First-principles data

DFT (LDA) predicts that the neutral Li$_{\mathrm{i}}$ defect in ordered Mg$_{0.125}$Zn$_{0.875}$O [C2] (32-atom cell) has a calculated widest DOS gap near the Fermi level E$_{F}$ of 0.945 eV and a calculated energy of the lowest unoccupied state relative to the highest occupied state of 0.000 eV.
vdW-DF3-opt1 predicts that NbNiGe(100) surface [Pnma] (6.2 Å film) has a mean density of states in a window of roughly ±0.2 eV centred on E$_{F}$ of 1.176 states/eV per atom.
DFT (r2SCAN) gives MgFeAlO4 [Imma] (remark: not the ground state) an E$_{f}$ of -2.63 eV per atom.
PET-OMat-S (machine-learned potential) predicts that CaPt2AlGe [P4/nmm] has a G$_{H}$ of 28.09 GPa, an E$_{Hill}$ of 77.36 GPa, an elastic tensor component C$_{11}$ of 127.0 GPa, an elastic tensor component C$_{12}$ of 76.01 GPa, an elastic tensor component C$_{13}$ of 99.64 GPa and an elastic tensor component C$_{33}$ of 173.4 GPa.
DFT (r2SCAN) predicts that the neutral Co$_{\mathrm{Ni}}$ defect (site 5 of 5) in Co$_{3}$Ni$_{5}$ [Pmm2] (32-atom cell, Co-rich) has a formation energy E$_{f}$ of -0.02 eV.
DFT (r2SCAN) predicts that ordered Sn$_{0.5}$Ge$_{0.5}$Sb$_{2}$Te$_{4}$ [Pm] has a calculated energy of the lowest unoccupied state relative to the highest occupied state of 0.135 eV.
PET-OMAD-S (machine-learned potential) gives the neutral V$_{\mathrm{Zr}}$ defect in ordered ZrTa$_{0.5}$Nb$_{0.5}$Te$_{4}$ [P$\bar{3}$m1] (36-atom cell, from the pure elements) (remark: doubtful: it includes the strain energy of another functional's geometry) a formation energy E$_{f}$ of 4.53 eV.
PET-OMat-S (machine-learned potential) predicts that a neutral Mg interstitial in Mg3TiTa3N8 [R-3m] (30-atom cell, from the pure elements) has a formation energy E$_{f}$ of -2.37 eV.
BEEF-vdW predicts that the (100) surface of HfZrTa2Si2 [I4mm] (5.7 Å film) has a surface energy γ of 2.52 J/m2.
DFT-PBEsol gives Bi$_{2}$PbSnO$_{6}$ [R3] (remark: doubtful: the cell is unstable against strain in DFT) a G$_{H}$ of 9.68 GPa, an E$_{Hill}$ of 27.98 GPa, an elastic tensor component C$_{11}$ of 146.7 GPa, an elastic tensor component C$_{12}$ of 132.3 GPa, an elastic tensor component C$_{13}$ of 64.90 GPa and an elastic tensor component C$_{33}$ of 70.50 GPa.
TM gives a free-standing 2D crystal of ordered Hf$_{0.6}$Zr$_{0.4}$S$_{0.4}$Se$_{1.6}$ [Cm] (1 layer) an electron affinity of 5.03 eV.
hybrid DFT (HSE06) predicts that the neutral Pt$_{\mathrm{Zn}}$ defect (next to 8 La) in La$_{6}$PtZn$_{5}$ [C2/m] (36-atom cell, from the pure elements) (remark: doubtful: it includes the strain energy of another functional's geometry) has a formation energy E$_{f}$ of -1.93 eV.